Calculated properties

Formula  Space group  System  Theory  Remark  Result
bixbyite In2O3  Ia-3  vacancy of In, charge 0, spin 1/2, on the In site with 6 O at a mean 2.19 Å, about C2 symmetry, nucleus: In with 5 O at 2.05 to 2.21 Å, 3.16 Å from the atom with the most spin, mean of 2 alike  PBEsol on HSE06 geometries  the sign means little, as η is near 1  quadrupole coupling eQVzz/h of ¹¹⁵In -128 MHz
bare monoclinic WO3(001)  -  ordered monolayer of the carboxylic acid C11H5F17O2 (R-COOH → RCOO* + H*, R = 1H,1H,2H,2H-perfluorodecyl, H* on a surface anion), 1.84 molecules per nm², 1 per cell  rev-vdW-DF2  this kind of calculation missed its lab check; such changes were mostly too negative; protons moved, so the layer isn't quite the equation's product  change in work function on coating (the step in the vacuum level, with no band bending) -1.02 eV
α-quartz SiO₂  -  C–C defect pair (C(Si)–C(Si)), charge +1, C1 symmetry, local vibrational mode: the highest of 5, mainly a stretch of O-C  RPBE at r2SCAN's lattice  its lab check passed, but had no case like this  harmonic wavenumber 1726 cm-1
amorphous Si₃N₄ with surface densities of 4.3 NH₂ and 4.3 NH per nm²  -  reaction N-H* + GeCl4 → N-GeCl3* + HCl, 1.16 nm² surface unit cell, gas-phase pressure of 10 Pa  transition-state theory on HSE06-D3(BJ)//r2SCAN+rVV10  r2SCAN+rVV10 missed its lab check on sticking probabilities; its edge-sharing tetrahedra may be unusually reactive; one patch of a glass that a learned potential made; the slab has a lower form  log10 of the reaction probability per collision (250 °C) -0.7
t-ZrO₂ (112) slab in vacuum (P42/nmc, 8 cation layers)  -  NH₃ adsorbed on both surfaces at 1 per 37 Å² each, indexed to lattice parameters 3.6, 3.6 and 5.2 Å  r2SCAN+rVV10  not checked against measurements; it may have no barrier to the lower form; sensitive to the arrangement of H; only metastable  mean cation Bader charge in cation layer 1 (counted from the face with the higher vacuum level) 2.63 e; mean cation Bader charge in cation layer 2 (counted from the face with the higher vacuum level) 2.66 e; mean cation Bader charge in cation layer 3 (counted from the face with the higher vacuum level) 2.70 e; mean cation Bader charge in cation layer 4 (counted from the face with the higher vacuum level) 2.68 e; mean cation Bader charge in cation layer 5 (counted from the face with the higher vacuum level) 2.68 e; mean cation Bader charge in cation layer 6 (counted from the face with the higher vacuum level) 2.69 e
dangling bond on an N atom bonded to three Ga, near SiO₂/polar-GaN interfaces  -  0.8 Å into the GaN from interface 2, the N face, (000-1), of GaN against SiO2, total charge 0, reaction: N• + H2 → N-H + H  r2SCAN+rVV10  one path at one site in one model; the reactants have a lower arrangement; not checked against measurements  forward barrier 0.03 eV; reaction energy (final less initial state) -0.64 eV
polar orthorhombic HfO₂ (space group Pca2₁)  -  (111) film at -1% in-plane biaxial strain, single-domain switching, cross-plane oxygen motion through Pbcm  PBEsol  not checked against measurements  switching barrier 165.6 meV per formula unit; spontaneous polarization (half the charge switched along c) 66.8 μC/cm²
initially clean Ge(100)-p(2×2) with buckled dimers after adsorption of 12.5 O atoms per nm²  -  reaction O(g) → O(surface), 1.28 nm² slab cell  rev-vdW-DF2//r2SCAN+rVV10  r2SCAN+rVV10 missed its lab check on metals; a rebuilt layer, which a real surface needn't reach  mean reaction energy (from zero up to this coverage) -5.72 eV
hydrogen impurity at the (10-12)[1-210] symmetric tilt boundary in hexagonal close-packed ruthenium  -  1 solute atom per 0.69 nm²  RPBE  the same calculation in r2SCAN missed its lab check  segregation energy from an interstitial site in bulk Ru (negative if bound) (most stable site) -0.08 eV
Si adatom on Ni-terminated δ-Ni2Si(100)  -  unreconstructed, termination with the lowest surface energy  r2SCAN  this method missed its lab check on pure metals' adatoms  migration barrier (along [010]) 0.88 eV; activation energy of diffusion, formation plus migration (along [010], stoichiometric crystal at 300 °C) 1.46 eV; migration barrier (across [010]) 0.79 eV; activation energy of diffusion, formation plus migration (across [010], stoichiometric crystal at 300 °C) 1.37 eV
Re-doped Σ9 (114)[1-10] symmetric tilt grain boundary in bcc Mo  -  1 solute atom per 0.84 nm²  PBEsol  the same calculation in r2SCAN missed its lab check  segregation energy from a substitutional site in bulk Mo (negative if bound) (most stable site) -0.53 eV
a-Al₂O₃ (F coverage: 7.2 nm⁻²)  -  full inhibitor layer of aniline (bound by aniline → aniline*), 0.9 molecules per nm² in a 1.11 nm² surface cell  r2SCAN+rVV10  one more molecule would fit; one patch of a glass that a learned potential made; the slab has a lower form  mean length of the N-Al bonds to the surface 2.03 Å; mean Bader charge of a molecule's largest adsorbed fragment 0.07 e; change in the cell's dipole moment from the uninhibited surface (positive if its positive end points outward) 0.44 e Å
amorphous In-Zn oxide (In:Zn = 1:5)  -  Zn atom (bonded to 4 O at 1.93 to 2.10 Å), defect-free, quenched sample 1  LAK on r2SCAN geometries  such values missed their lab check; a learned potential made the glass; the sign means little, as η is near 1  quadrupole coupling C_Q of ⁶⁷Zn 20.7 MHz
hydroxylated β-Ga₂O₃(010) surface (initially 5.8 terminal OH nm⁻² and 5.8 bridging OH nm⁻²) at an adsorbed HCl coverage of 0.7 nm⁻²  -  1.37 nm² slab cell  r2SCAN+rVV10  -  mean Bader charge (added Cl bonded to 1 Ga) -0.65 e; mean Cl-Ga bond length (added Cl bonded to 1 Ga) 2.253 Å
gaseous SnCl3(OEt)⁻  -  doublet, anion of: trichloro(ethoxo)tin  ωB97X-D3(BJ)  -  zero-point energy 1.984 eV
gaseous ZrCpF2⁻  -  singlet, anion of: (cyclopentadienyl)difluorozirconium  PBE0-D3(BJ)//ωB97X-D3(BJ)  -  electronic energy of the triplet relative to the singlet 0.11 eV
amorphous mixed oxide of indium, gallium and zinc in the atomic proportions 5:1:3  -  H atom (neighbours In at 1.79 Å (which has 5 O), In at 2.38 Å (5 O); nearest O at 2.79 and 2.96 Å) at an O vacancy holding two H (charge 0; as two H on metals; the missing O was bonded to 3 In and 1 Zn; nearest metals In at 2.0 Å, In at 2.5 Å, Zn at 2.5 Å, In at 2.7 Å and In at 2.8 Å)  HSE06 on r2SCAN geometries  such values missed their lab check, which had only other elements; a learned potential made the glass; includes a lasting rearrangement of the glass  quadrupole coupling C_Q of ²H 0.056 MHz; field-gradient asymmetry η 0.13
substitutional S on Si sites at the MoSi₂(110)/TaN(0001) interface (tetragonal MoSi₂, N-terminated WC-type TaN)  -  area per solute 0.71 nm², supercell with 4:9 surface cells, rotation angle 0.1°, in-plane strains in TaN of 2.8% and 2.5%  r2SCAN  this method missed its lab check; an idealized interface, with no sites tried inside the TaN; the fracture surfaces are metastable  Rice-Wang change in the work of separation per solute atom (negative if embrittling) (solute on the MoSi2 fracture surface) -3.05 eV; change in the work of separation per area (solute on the MoSi2 fracture surface) -0.69 J/m²
SiO₂-covered Si(001) (model #2)  -  Si atom (bonded to 3 O at 1.62 to 1.64 Å and 1 Si at 2.43 Å; 1.3 Å from the defect's centre; 2.9 Å into the amorphous SiO2 from the interface) at an O vacancy (charge 0; 3.9 Å into the amorphous SiO2 from the interface) in a stack  r2SCAN ΔSCF on HSE06 geometries  atoms' shifts narrowly missed their lab check; one small model of the interface; the frozen core made Si's shifts 12% too large in test molecules; includes this model's interface dipole  core-level Si 2p binding-energy shift (relative to the mean line inside the Si without the defect) 3.41 eV
added fluorine atom in amorphous W₂N  -  in one cell, at the most stable site, with nearby atoms W 2.14, W 2.29, N 2.39, W 2.51, W 2.61, W 2.70 Å away, without zero-point energy  PBEsol on rescaled r2SCAN geometries  not checked against measurements; a cell of the glass isn't fully settled; a most stable site has a host atom moved to another place, and a lower one may have been missed; a learned potential made the glass  solution energy at the most stable site (per atom, from F2 gas) -2.72 eV
Sb-substituted SiGe (F-43m, 3.7% Sb occupancy on the Ge site, 8.7×10²⁰ cm⁻³)  -  atomically ordered alloy, neutral dopants on a regular lattice, r2SCAN cell of the dopant-free crystal, SOC off  TASK on r2SCAN geometries  not checked against measurements  dopant scattering potential for electrons (rms matrix element times cell volume, between states 1.07 Å⁻¹ apart and 0.12 eV from the band edge) 25 eV Å³
amorphous InGaZnO4 of low density (5.24 g/cm³)  -  O atom (bonded to 1 In and 2 Zn; 3.70 Å from the defect) at an O vacancy (charge +2; the missing O was bonded to 1 Ga and 3 Zn; nearest metals Zn at 1.8 Å, Ga at 2.0 Å, Zn at 2.8 Å, Zn at 2.8 Å and In at 3.5 Å)  LAK on r2SCAN geometries  such values missed their lab check; a learned potential made the glass; includes a lasting rearrangement of the glass  quadrupole coupling C_Q of ¹⁷O 4.72 MHz
the gas-phase reaction Ge(OEt)4 → Ge(OH)(OEt)3 + C2H4  -  -  r2SCAN-D4//PBE0-D3(BJ)  not checked against measurements  reaction enthalpy at 298 K 62.8 kJ/mol
ion-pair dissociation of gaseous MnF into Mn⁺ and F⁻ by electron impact  -  -  CCSD(T)//ωB97X-D3(BJ)  not checked against measurements  thermochemical threshold energy at 0 K 8.67 eV
amorphous mixed oxide of indium, gallium and zinc in the atomic proportions 10:1:1  -  O atom (neighbours In at 2.08 Å (which has 6 O), In at 2.18 Å (6 O), In at 2.26 Å (6 O), In at 2.63 Å (5 O); 2.6 Å from the defect) at an O vacancy (charge 0; the missing O was bonded to 2 In and 1 Zn; nearest metals In at 1.7 Å, In at 1.9 Å, Zn at 2.1 Å, In at 3.4 Å and In at 3.5 Å)  r2SCAN with half a core hole  such values missed their lab check; a learned potential made the glass; it may ionize in a larger cell  shift of the onset of the O K-edge absorption (relative to the same atom without the defect) -0.35 eV; shift of the centroid of the O K-edge absorption (relative to the same atom without the defect) -0.22 eV
Si(100)-(2×1) surface with every surface dimer terminated by one F per atom  -  etch step F2(g) → F (on a further Si) + F (on its neighbour Ge and a further Si), with the surface's Ge-Si parted (the first reaction of F2 near the Si-Ge dimer bond of (*Ge)2(*GeF)SiF; Ge in place of three of the site's Si neighbours), 1.18 nm² slab cell  HSE06-D3(BJ)//r2SCAN+rVV10  r2SCAN+rVV10 missed its lab check on barriers; another bond may react more easily  activation barrier (from the adsorbed state) 0.11 eV; transition-state energy (relative to the separated reactants) 0.12 eV; reverse barrier 5.65 eV; overall barrier (largest rise from any state to a later one) 0.12 eV
SiClF₂ on a C54 TiSi₂(131) surface terminated by both Si and Ti atoms (indexed with a < b < c)  -  -  rev-vdW-DF2  -  shortest bond from adsorbate F to surface Ti 2.10 Å; shortest bond from adsorbate Si to surface Si 2.46 Å; shortest bond from adsorbate Si to surface Ti 2.79 Å; shortest bond from adsorbate Cl to surface Ti 2.40 Å; longest F-Si bond length within the adsorbate 1.78 Å; Si-Cl bond length within the adsorbate 2.43 Å
gas-phase reaction TeMe(NHtBu) → TeMe + NHtBu  -  -  a collision-limit estimate on ωB97M-V//PBE0-D3(BJ)  not checked against measurements; spin-orbit coupling is treated only roughly  log10 of an upper bound on the high-pressure rate constant in s⁻¹ (200 °C) -2.7; log10 of an upper bound on the high-pressure rate constant in s⁻¹ (300 °C) 1.1; log10 of an upper bound on the high-pressure rate constant in s⁻¹ (400 °C) 3.7
the reaction Al(CH3)2BrCl* → Al(CH3)2Br* + Cl* on Al-terminated γ-TiAl(110)  -  -  RPBE//rev-vdW-DF2  no saddle, as the path falls straight to the products  energy of the proposed path's top above the adsorbed reactant 0.92 eV
an antiparallel bilayer of ZrSe2 in AbC AcB stacking  -  sites lettered from the bottom, anions in capitals, in an applied vertical field D/ε0, positive upward, atoms held fixed, steps are vacuum above minus below, without the applied field's own drop  rev-vdW-DF2  not checked against measurements  electrostatic potential step at -2 V/nm -2042.3 mV; electrostatic potential step at -1 V/nm -976.3 mV; electrostatic potential step at -0.4 V/nm -337.0 mV; electrostatic potential step at 0 V/nm 89.3 mV; electrostatic potential step at 0.4 V/nm 515.7 mV; electrostatic potential step at 1 V/nm 1155.3 mV
single carbon adatom on a bare TaC(100) surface  -  -  r2SCAN+rVV10  -  distance to the nearest C atom (at the easiest hop's saddle) 1.58 Å; height above the clean surface's outermost atom (at the easiest hop's saddle) 0.96 Å; Bader charge (at the easiest hop's saddle) -0.73 e; magnitude of its Hirshfeld spin moment (at the easiest hop's saddle) 0.00 μB
gaseous GaPhCl2  -  name: dichloro(phenyl)gallium  ωB97X-D3(BJ)  -  zero-point energy 2.567 eV